First-principles data

Task: estimate the r2SCAN meta-GGA result for the (101) twin boundary in monoclinic HfO2 with Si substituted on a Hf site (substituting on the most open Hf site, charge 0, one solute atom per 0.82 nm²) (remark: not checked against measurements).
Answer: solute segregation energy, referenced to a substitutional site in bulk HfO2 (negative values favour segregation) -0.95 eV